First-principles data

CaSnTe₂ (space group C2/m); r2SCAN+rVV10; density ρ 5.33 g/cm3; energy relative to the most stable decomposition products 32 meV atom⁻¹; cohesive energy 3.74 eV atom⁻¹
TaNbSiTe₄ (space group P2₁/c); r2SCAN+rVV10; density ρ 7.40 g/cm3; energy relative to the most stable decomposition products 4 meV atom⁻¹; cohesive energy 4.78 eV atom⁻¹
ordered Mg₀.₂₅Zn₀.₇₅Se (space group I-42m); r2SCAN meta-GGA; density ρ 4.72 g/cm3; energy relative to the most stable decomposition products 11 meV atom⁻¹; cohesive energy 3.02 eV atom⁻¹
Mg₂TiO₃ (space group P31m); r2SCAN meta-GGA; density ρ 4.23 g/cm3; energy relative to the most stable decomposition products 110 meV atom⁻¹; cohesive energy 5.58 eV atom⁻¹
Ag8SF6 (space group R-3); r2SCAN+rVV10; density ρ 7.17 g/cm3; energy relative to the most stable decomposition products 23 meV atom⁻¹; cohesive energy 3.20 eV atom⁻¹
SrAuIn6 (space group P4/mmm); r2SCAN meta-GGA; density ρ 7.50 g/cm3; energy relative to the most stable decomposition products 10 meV atom⁻¹; cohesive energy 2.81 eV atom⁻¹; DOS at E_F 0.32 per eV per atom
Mn₃GaO₆ (space group Ia-3); r2SCAN meta-GGA; density ρ 5.34 g/cm3; energy relative to the most stable decomposition products -7 meV atom⁻¹; cohesive energy 5.04 eV atom⁻¹
WO₂ (space group P2₁/c); r2SCAN+U; density ρ 9.97 g/cm3; energy relative to the most stable decomposition products 153 meV atom⁻¹ [experiment: density 10.8 g/cm³]
In3O (space group P-3m1); r2SCAN meta-GGA; density ρ 7.09 g/cm3; cohesive energy 3.24 eV atom⁻¹; DOS at E_F 0.33 per eV per atom
Na₂Ba₄Sn₇Sb₂O₂₄ (space group P-1); r2SCAN meta-GGA; density ρ 5.68 g/cm3; energy relative to the most stable decomposition products 67 meV atom⁻¹; cohesive energy 4.81 eV atom⁻¹
orthorhombic Ag₃Sn; r2SCAN meta-GGA; density ρ 9.76 g/cm3; energy relative to the most stable decomposition products 19 meV atom⁻¹; cohesive energy 2.95 eV atom⁻¹; DOS at E_F 0.26 per eV per atom [experiment: density 9.93 g/cm³ (Cu3Ti type (oP8))]
AlHf₇N₈ (space group P3m1); r2SCAN meta-GGA; density ρ 12.47 g/cm3; energy relative to the most stable decomposition products 119 meV atom⁻¹; cohesive energy 7.17 eV atom⁻¹; DOS at E_F 0.28 per eV per atom